DFT results

r²SCAN+rVV10 run on Tl2TiI2Cl4 (space group I4/mmm, No. 139) finished: hole effective mass m_h* in the (001) plane = 0.50 m0, hole effective mass along c = 1.5 m0
r²SCAN+rVV10 run on CaBiS2F (space group P4/nmm, No. 129) finished: hole effective mass m_h* in the (001) plane = 0.12 m0, hole effective mass along c = 17 m0
r²SCAN+U run on MgFe2PaO6 (space group R3, No. 146) finished: hole effective mass m_h* in the (001) plane = 9.3 m0, hole effective mass along c = 18 m0
r²SCAN+rVV10 run on Y2GeTe4 (space group C2/m, No. 12) finished: hole effective mass at 10 degrees from the crystallographic c direction = 0.40 m0, hole mass along the b-axis = 0.49 m0, m* of holes at 10° from the normal to (100) = 1.6 m0
r²SCAN+rVV10 run on K2PdBr2Cl4 (space group I4/mmm, No. 139) finished: hole effective mass m_h* in the (001) plane = 2.0 m0, hole effective mass along c = 0.83 m0
r2SCAN meta-GGA run on Y(HCO2)3 (space group R3m, No. 160) finished: hole effective mass m_h* in the (001) plane = 34 m0, hole effective mass along c = 0.71 m0
r2SCAN meta-GGA run on lanarkite (Pb2O(SO4)) finished: hole effective mass along c = 1.9 m0, hole mass along the b-axis = 2.1 m0, hole effective mass along a* = 7.2 m0
r2SCAN meta-GGA run on KAg2ZrF8 (space group P-1) finished: hole effective mass along a direction 2° from [1−11] = 14 m0, hole effective mass along a direction 26° from [011] = 36 m0
r²SCAN+U run on SrMn3O(PO4)3 (space group P2_1/m, No. 11) finished: hole mass along the b-axis = 2.4 m0, m_h* along a = 7.6 m0
r²SCAN+rVV10 run on HgCd2SeS2 (space group Cmc2_1, No. 36) finished: m_h* along a = 0.89 m0, hole mass along the b-axis = 0.93 m0, hole effective mass along c = 1.4 m0
r²SCAN+U run on olivine LiFeAsO4 finished: m_h* along a = 9.4 m0
r2SCAN meta-GGA run on Na2PtF6 (space group P42/mnm) finished: hole effective mass m_h* in the (001) plane = 9.3 m0